Computed values

a-In-Zn-O (cation ratio In:Zn = 2:1), O atom (of a hydroxyl; neighbours Zn at 1.90 Å (which has 4 O), Zn at 2.18 Å (5 O), Zn at 2.30 Å (5 O); H at 0.972 Å; 0.97 Å from the defect) at interstitial H (charge -1; as a hydroxyl; nearest metals Zn at 2.4 Å, Zn at 2.7 Å, Zn at 2.7 Å, In at 2.8 Å and In at 2.9 Å) / LAK on r²SCAN geometries (remark: such values missed their lab check; a learned potential made the glass; it may ionize in a larger cell; metals trap two of the electrons, and in HSE06 such forms are almost never as stable as charge +1; includes a lasting rearrangement of the glass) / ¹⁷O quadrupolar coupling constant C_Q: -7.06 MHz / EFG tensor asymmetry: 0.40
amorphous SiO2 with 4.1 F per nm², N atom (bonded to 2 C and Hf; one of 3 alike) of intact adsorbed Hf(NEt2)4, coverage 0.69 per nm² / HSE06 ΔSCF on r²SCAN+rVV10 geometries (remark: its lab check passed, but had no case like this; one small patch, and a learned potential made the glass; the surface is metastable, as it has a lower form) / BE(N 1s) relative to E_vac of the surface prior to adsorption (single-line experimental calibration): 403.24 eV
gaseous Ti(MeCp)H3, name: trihydrido(methylcyclopentadienyl)titanium / PBE0-D3(BJ)//ωB97X-D3(BJ) (remark: not checked against measurements) / vertical IE: 9.26 eV / adiabatic ionisation energy to the rearranged cation: 7.53 eV / electron affinity (vertical): 0.66 eV / adiabatic electron affinity (AEA): 1.10 eV / vertical detachment energy of the anion: 1.38 eV
the gas-phase protolysis TiCp(OH)Cl2 + H2O → TiCp(OH)2Cl + HCl / r²SCAN-D4//ωB97X-D3(BJ) (remark: the same calculation in ωB97M-V missed its lab check on activation energies; the saddle lies below the separated products) / enthalpic barrier at 298 K from infinitely separated reactants along the singlet reaction path: 19.8 kJ mol⁻¹
(101̄0) surface of LaCl₃, reaction La* + 3 Cl* + 2 HBr(g) → La vacancy + LaClBr2(g) + 2 HCl(g) at a top La atom (originally bonded to 8 Cl), 1.96 nm^2 surface supercell / ωB97M-V//r²SCAN+rVV10 (remark: r2SCAN+rVV10 missed its lab check on which materials etch) / overall reaction energy per atom removed: 5.33 eV
alpha-alumina, vacancy–nitrogen defect pair (Va_O–N_O), charge +3, C2 symmetry, local vibrational mode: the only one / RPBE at r²SCAN's lattice (remark: its lab check passed, but had no case like this) / harmonic vibrational frequency: 1015 cm-1
Ru (space group P63/mmc), cleavage through a sheet of Al on Ru sites in the (0001) plane, 7.9 Al per nm² or 1 per 2 primitive cells of the plane, neutral cell, cut between atomic planes 2.13 Å apart / RPBE on rescaled r²SCAN geometries (remark: not checked against measurements; may be of another magnetic state) / change in unrelaxed cleavage energy per Al atom with respect to the pristine crystal: -0.78 eV / maximum traction under rigid separation (estimated at the r2SCAN peak-traction opening): 29.6 GPa / relative change in cohesive strength vs. the pure crystal (estimated at the r2SCAN peak-stress separation): -15.3 %
rhodium (space group #225), solute In on the (111) surface, (332) vicinal, no reconstruction, step B (close-packed, triangular microfacet), 12.3 Å terraces, 1 In/8.0 Å of step, vs. first-layer In_Rh at mid-terrace / r²SCAN+rVV10 on rescaled PBEsol geometries (remark: not checked against measurements; run without spin, though the metal is nearly magnetic) / substitutional site energy at a step-edge Rh position: -0.32 eV / E_site (solute replacing top-layer Rh at the step foot): 0.94 eV / site energy as a step-attached adatom (extra Rh atom referenced to the bulk): -0.02 eV / site energy as a terrace adatom (extra Rh atom referenced to the bulk): 0.71 eV